DFT results

We ran PBEsol on a neutral Al vacancy (next to 4 As) in Al2Ga2PAs3 (Pm) (32-atom cell) (remark: doubtful: the moment doesn't fit the electron count, so bands are partly filled on this k-mesh) and found that its total spin magnetic moment of the cell is 1.678 μB and its largest local magnetic moment (spin contribution) is 0.138 μB. When Zn_Mg in Mg₂VBr₆ (magnesium vanadium bromide) (P3̄1m) (substitution level 1/6) is calculated with r²SCAN, the total spin magnetic moment of the cell is 9 μB and the largest local magnetic moment (spin contribution) is 2.642 μB. We ran r²SCAN on Se_Cl (4-fold site) in Rb₃Cr₂Cl₉ (rubidium chromium chloride) (P6₃/mmc) (substitution level 1/18) and found that its total spin magnetic moment of the cell is 11 μB and its largest local magnetic moment (spin contribution) is 2.649 μB. When neutral v_Zn (site 2 of 2) in MgZn₂S₃ (magnesium zinc sulfide) (P3m1) (24-atom supercell) is calculated with LDA (remark: doubtful), the total spin magnetic moment of the cell is 0.000 μB. When neutral v_Cs in cesium silver indium chloride double perovskite (30-atom supercell) is calculated with PBE (remark: doubtful), the total spin magnetic moment of the cell is 0.102 μB and the largest local magnetic moment (spin contribution) is 0.035 μB. When F substituting for O in BVO4 (I-4) (1 in 16) is calculated with LDA+U, the total spin magnetic moment of the cell is 1 μB and the largest local magnetic moment (spin contribution) is 0.948 μB. When La_Hf in ordered Hf₀.₅Zr₀.₅O₂ (P4̄m2) (substitution level 1/4) is calculated with PBE, the total spin magnetic moment of the cell is 0.999 μB and the largest local magnetic moment (spin contribution) is 0.086 μB. We ran LDA on Pb_Y in ScYAlN₃ (scandium yttrium aluminum nitride) (P3m1) (substitution level 1/4) (remark: doubtful) and found that its total spin magnetic moment of the cell is 0.153 μB and its largest local magnetic moment (spin contribution) is 0.029 μB. When Ti_Sc (site 3 of 3) in ordered Sc₀.₅Al₀.₅N (Cm) (substitution level 1/6) is calculated with PBE (remark: doubtful: the moment doesn't fit the electron count, so bands are partly filled on this k-mesh), the total spin magnetic moment of the cell is 0.889 μB and the largest local magnetic moment (spin contribution) is 0.311 μB. When Nb_W in a sheet of ordered W₀.₅Mo₀.₅O₃ (substitution level 1/4) is calculated with PBE (remark: doubtful), the total spin magnetic moment of the cell is 0.334 μB and the largest local magnetic moment (spin contribution) is 0.031 μB. We ran r²SCAN on Ga_Ge in ordered Ge₁.₅Si₁.₅N₄ (R3) (substitution level 1/6) and found that its total spin magnetic moment of the cell is 0.999 μB and its largest local magnetic moment (spin contribution) is 0.126 μB. When neutral v_Ga (4-fold site) in Mg₂Ga₃AlO₈ (magnesium gallium aluminum oxide) (Cm) (28-atom supercell) is calculated with PBE+D3, the total spin magnetic moment of the cell is 3 μB and the largest local magnetic moment (spin contribution) is 0.550 μB. When neutral v_Mg in ordered Mg₀.₅Zn₀.₅O (Cm) ((101̄0)-oriented, in-plane biaxial strain of -2%, supercell size 32 atoms) is calculated with PBE, the total spin magnetic moment of the cell is 1.999 μB and the largest local magnetic moment (spin contribution) is 0.246 μB. When Pb_Bi in Al₂Bi₂Cu₂S₃Cl₈ (P6₃/m) (substitution level 1/4) is calculated with LDA (remark: doubtful), the total spin magnetic moment of the cell is 0.142 μB and the largest local magnetic moment (spin contribution) is 0.034 μB. We ran PBE+D3 on As_Se in ordered GaTe₀.₅Se₀.₅ (P6̄m2) (12.5% As doping) (remark: doubtful) and found that its total spin magnetic moment of the cell is 0.496 μB and its largest local magnetic moment (spin contribution) is 0.065 μB. When neutral Liᵢ in manganese(II) oxide (R3̄m) (28-atom supercell) is calculated with LAK (remark: doubtful: the moment doesn't fit the electron count, so bands are partly filled on this k-mesh), the total spin magnetic moment of the cell is 0.766 μB and the largest local magnetic moment (spin contribution) is 4.427 μB.